Calculated properties

Task: estimate the r2SCAN result for Y₂ScIn₂ in Immm.
Answer: number of electrons in occupied 5p states per In atom 2.6 and EF-referenced center of mass of the occupied In 5p partial DOS -1.64 eV

Task: estimate the r2SCAN result for Be₄H₇Br in Pmn2₁.
Answer: number of electrons in occupied 1s states per H atom 1.1, mean energy of the filled hydrogen 1s states measured from the valence band edge -2.79 eV, number of electrons in occupied 4p states per Br atom 5.2 and mean energy of the filled bromine 4p states measured from the valence band edge -1.35 eV

Q: What does r2SCAN give for La₂Au₄Ga₃Sn in P-4m2?
A: The number of electrons in occupied 5p states per Sn atom is 2.8 and the EF-referenced center of mass of the occupied Sn 5p partial DOS is -3.48 eV.

Q: What does r2SCAN give for Ni₆SnSb in Pmm2?
A: The number of electrons in occupied 3d states per Ni atom is 9.0, the EF-referenced center of mass of the occupied Ni 3d partial DOS is -1.86 eV, the number of electrons in occupied 5s states per Sn atom is 1.4, the EF-referenced center of mass of the occupied Sn 5s partial DOS is -8.92 eV, the number of electrons in occupied 5p states per Sn atom is 3.1 and the EF-referenced center of mass of the occupied Sn 5p partial DOS is -4.48 eV.

Task: estimate the r2SCAN result for Ba₂Pt₄SnSb₃ in P-4m2.
Answer: number of electrons in occupied 5p states per Sn atom 2.9, EF-referenced center of mass of the occupied Sn 5p partial DOS -3.24 eV, number of electrons in occupied 5s states per Sb atom 1.7, EF-referenced center of mass of the occupied Sb 5s partial DOS -9.89 eV, number of electrons in occupied 5p states per Sb atom 3.6 and EF-referenced center of mass of the occupied Sb 5p partial DOS -3.71 eV

Task: estimate the r2SCAN result for Sc₂Zn₁₆Si in R3m.
Answer: number of electrons in occupied 3d states per Sc atom 2.4, EF-referenced center of mass of the occupied Sc 3d partial DOS -1.89 eV, number of electrons in occupied 3d states per Zn atom 10, EF-referenced center of mass of the occupied Zn 3d partial DOS -8.09 eV, number of electrons in occupied 3p states per Si atom 3.9 and EF-referenced center of mass of the occupied Si 3p partial DOS -3.91 eV

Task: estimate the r2SCAN result for Ba2MgIn in Cmcm.
Answer: number of electrons in occupied 5p states per Ba atom 6.0, EF-referenced center of mass of the occupied Ba 5p partial DOS -14.43 eV, number of electrons in occupied 5s states per In atom 1.7, EF-referenced center of mass of the occupied In 5s partial DOS -5.20 eV, number of electrons in occupied 5p states per In atom 3.6 and EF-referenced center of mass of the occupied In 5p partial DOS -1.18 eV

Task: estimate the r2SCAN+rVV10 result for C₁₆H₁₄N₂O₄Pb in C2/c.
Answer: number of electrons in occupied 2p states per N atom 3.5, mean energy of the filled nitrogen 2p states measured from the valence band edge -4.81 eV, number of electrons in occupied 1s states per H atom 0.7, mean energy of the filled hydrogen 1s states measured from the valence band edge -5.80 eV, number of electrons in occupied 6s states per Pb atom 1.9 and mean energy of the filled lead 6s states measured from the valence band edge -5.17 eV

Q: What does r2SCAN give for Ni₃Rh₄Ir₂ in C2/m?
A: The number of electrons in occupied 3d states per Ni atom is 8.7, the EF-referenced center of mass of the occupied Ni 3d partial DOS is -2.17 eV, the number of electrons in occupied 4d states per Rh atom is 8.2, the EF-referenced center of mass of the occupied Rh 4d partial DOS is -3.20 eV, the number of electrons in occupied 5d states per Ir atom is 7.9 and the EF-referenced center of mass of the occupied Ir 5d partial DOS is -3.71 eV.

Q: What does r2SCAN give for TiNbRu₂ in Fm-3m?
A: The number of electrons in occupied 3d states per Ti atom is 2.7, the EF-referenced center of mass of the occupied Ti 3d partial DOS is -3.09 eV, the number of electrons in occupied 4d states per Nb atom is 4.1, the EF-referenced center of mass of the occupied Nb 4d partial DOS is -3.72 eV, the number of electrons in occupied 4d states per Ru atom is 7.3 and the EF-referenced center of mass of the occupied Ru 4d partial DOS is -3.61 eV.

Q: What does r2SCAN give for YMg₉Pd₂ in I4₁/amd?
A: The number of electrons in occupied 4d states per Y atom is 2.5, the EF-referenced center of mass of the occupied Y 4d partial DOS is -1.12 eV, the number of electrons in occupied 4d states per Pd atom is 9.7 and the EF-referenced center of mass of the occupied Pd 4d partial DOS is -3.14 eV.

Q: What does r2SCAN+rVV10 give for Tl₃YSb₂Se₆ in C2/m?
A: The number of electrons in occupied 6s states per Tl atom is 1.9, the mean energy of the filled thallium 6s states measured from the valence band edge is -4.72 eV, the number of electrons in occupied 6p states per Tl atom is 1.0, the number of electrons in occupied 4d states per Y atom is 1.8, the number of electrons in occupied 5s states per Sb atom is 1.9 and the mean energy of the filled antimony 5s states measured from the valence band edge is -8.16 eV.

Task: estimate the r2SCAN result for AgGaGeO₄ in I-4.
Answer: number of electrons in occupied 4s states per Ge atom 0.5, mean energy of the filled germanium 4s states measured from the valence band edge -7.97 eV, number of electrons in occupied 4p states per Ge atom 1.0, mean energy of the filled germanium 4p states measured from the valence band edge -4.84 eV, number of electrons in occupied 2p states per O atom 5.0 and mean energy of the filled oxygen 2p states measured from the valence band edge -3.31 eV

Task: estimate the r2SCAN result for BaAl₂Sn₂ in Pnma.
Answer: number of electrons in occupied 5p states per Sn atom 3.2 and EF-referenced center of mass of the occupied Sn 5p partial DOS -2.79 eV

Task: estimate the r2SCAN result for NiPtGa4 in P4/mmm.
Answer: number of electrons in occupied 4p states per Ga atom 2.0 and EF-referenced center of mass of the occupied Ga 4p partial DOS -3.94 eV

Task: estimate the r2SCAN result for Li3US4 in I4/mmm.
Answer: number of electrons in occupied 6d states per U atom 2.7, number of electrons in occupied 5f states per U atom 2.9, mean energy of the filled uranium 5f states measured from the valence band edge -0.88 eV, number of electrons in occupied 3p states per S atom 4.7 and mean energy of the filled sulfur 3p states measured from the valence band edge -1.99 eV

Task: estimate the r2SCAN+U result for Rb₂Co₂O₃ in Pnma.
Answer: number of electrons in occupied 4p states per Rb atom 6.0, mean energy of the filled rubidium 4p states measured from the valence band edge -10.93 eV, number of electrons in occupied 3d states per Co atom 7.2, mean energy of the filled cobalt 3d states measured from the valence band edge -3.26 eV, number of electrons in occupied 2p states per O atom 5.2 and mean energy of the filled oxygen 2p states measured from the valence band edge -3.09 eV

Task: estimate the r2SCAN result for LaRuZn₂ in Pnma.
Answer: number of electrons in occupied 5d states per La atom 2.6, EF-referenced center of mass of the occupied La 5d partial DOS -2.37 eV, number of electrons in occupied 4f states per La atom 0.2, EF-referenced center of mass of the occupied La 4f partial DOS -1.51 eV, number of electrons in occupied 4d states per Ru atom 7.8 and EF-referenced center of mass of the occupied Ru 4d partial DOS -1.80 eV

Q: What does r2SCAN give for Ca2AgIn8 in P4/mmm?
A: The number of electrons in occupied 4d states per Ag atom is 9.7, the EF-referenced center of mass of the occupied Ag 4d partial DOS is -5.70 eV, the number of electrons in occupied 5s states per In atom is 1.3, the EF-referenced center of mass of the occupied In 5s partial DOS is -5.24 eV, the number of electrons in occupied 5p states per In atom is 2.1 and the EF-referenced center of mass of the occupied In 5p partial DOS is -2.91 eV.

Task: estimate the r2SCAN result for BaSrInNbO₆ in F-43m.
Answer: number of electrons in occupied 5p states per Ba atom 5.9, mean energy of the filled barium 5p states measured from the valence band edge -10.37 eV, number of electrons in occupied 5s states per In atom 0.5, mean energy of the filled indium 5s states measured from the valence band edge -5.31 eV, number of electrons in occupied 5p states per In atom 0.7 and mean energy of the filled indium 5p states measured from the valence band edge -3.34 eV

Q: What does r2SCAN+rVV10 give for GaSbS₃ in P2₁/c?
A: The number of electrons in occupied 4s states per Ga atom is 1.0, the mean energy of the filled gallium 4s states measured from the valence band edge is -7.25 eV, the number of electrons in occupied 4p states per Ga atom is 1.7, the number of electrons in occupied 5s states per Sb atom is 1.8, the mean energy of the filled antimony 5s states measured from the valence band edge is -7.88 eV and the number of electrons in occupied 5p states per Sb atom is 2.4.

Q: What does r2SCAN+rVV10 give for CsPb₂AlCl₈ in P-1?
A: The number of electrons in occupied 3p states per Cl atom is 5.5 and the mean energy of the filled chlorine 3p states measured from the valence band edge is -1.79 eV.

Q: What does r2SCAN+rVV10 give for NaInSn₂Br₈ in P2/m?
A: The number of electrons in occupied 4p states per Br atom is 5.4 and the mean energy of the filled bromine 4p states measured from the valence band edge is -2.32 eV.

Task: estimate the r2SCAN result for La4Pt3 in R-3c.
Answer: number of electrons in occupied 5d states per La atom 2.1, EF-referenced center of mass of the occupied La 5d partial DOS -2.48 eV, number of electrons in occupied 4f states per La atom 0.2, EF-referenced center of mass of the occupied La 4f partial DOS -2.59 eV, number of electrons in occupied 5d states per Pt atom 8.9 and EF-referenced center of mass of the occupied Pt 5d partial DOS -3.59 eV